Calculated properties

CsHO in Cmc21, +3% biaxial strain parallel to (001), zero out-of-plane strain by r²SCAN → calculated smallest direct gap 4.269 eV
Zn7S3Te4 in Imm2 by HSE → calculated smallest direct gap 1.604 eV
bismuth indate in Cm by HSE → calculated smallest direct gap 4.636 eV
carbon dioxide in P42/mnm, at 6 GPa by PBEsol+D3 → calculated smallest direct gap 6.971 eV
B2AsN in P-4m2, biaxial ε∥ = +1.5%, (001) plane by HSE → calculated smallest direct gap 0.694 eV, energy relative to the unstrained cell 6.049 meV/atom, mean in-plane stress, positive in tension 6.674 GPa
CsNa2Sb in R3m by HSE → calculated smallest direct gap 0.729 eV, hole mass (harmonic mean over directions) 0.496 m_e
cesium trifluoride in R-3m by HSE → calculated smallest direct gap 4.458 eV
CsCuSe in Cmcm, +2.4% uniaxial strain along [100] by PBE0+SOC → calculated smallest direct gap 3.383 eV, energy relative to the unstrained cell 1.076 meV/atom, uniaxial stress, positive in tension 0.383 GPa
Al2NP in Pmn21, -1% biaxial strain in the (001) plane by mBJ → calculated smallest direct gap 1.130 eV
InS in R3m, on the lattice of InSe by LDA → calculated smallest direct gap 0.269 eV [experiment: unstrained InS (β, orthorhombic): smallest direct gap = 2.58 eV]
Cd3HgS2Se2 in R3m, biaxial ε∥ = +3%, (10-10) plane by r2SCAN+rVV10+SOC → calculated smallest direct gap 0.327 eV
AgCuCdSnSeS3 in P1, biaxial ε∥ = +1.5%, (010) plane by r²SCAN → calculated smallest direct gap 0.247 eV
Na4H2O2BrCl in Pm, -2% [010] uniaxial strain by r2SCAN+rVV10 → calculated smallest direct gap 4.085 eV
HP3-silicon disulfide, under +3.38% shear between [110] and [001] by HSE12 → calculated smallest direct gap 4.636 eV
CdZn3SSe3 in P3m1 by MN15-L → calculated smallest direct gap 1.588 eV
BeZn4Se3Te2 in Imm2 by DD-r2SCANH → calculated smallest direct gap 2.583 eV
GaAl2As3 in I-4m2, +2% [001] uniaxial strain by PBE0 → calculated smallest direct gap 2.736 eV
AgF in P63/mmc, +1.2% biaxial strain in the (0001) plane by HSE (remark: doubtful: it relaxed to a cell whose proportions differ from the given one's by over 8%) → calculated smallest direct gap 1.979 eV, energy relative to the unstrained cell 0.594 meV/atom, mean in-plane stress, positive in tension 0.526 GPa [experiment: unstrained AgF (Fm-3m): smallest direct gap = 4.63 eV (single crystal, direct transition at zone centre)]
SnClBr3 in Cc, using the PtClBr3 cell parameters by rVV10 → calculated smallest direct gap 0.986 eV
TlTeS in P1, biaxial ε∥ = +2.25%, (001) plane by rev-vdW-DF2 → calculated smallest direct gap 0.720 eV
Sr4Au2AsP in P2/m, on the lattice of Ba4Au2AsP by HISS → calculated smallest direct gap 1.300 eV
LiLuOS in P4/nmm, using the LiLaOS cell parameters by HSEsol → calculated smallest direct gap 3.510 eV
LiYSe2 in R-3m by LDA → calculated smallest direct gap 2.561 eV
Al3BN2P2 in P-4m2 by HSEsol → calculated smallest direct gap 1.146 eV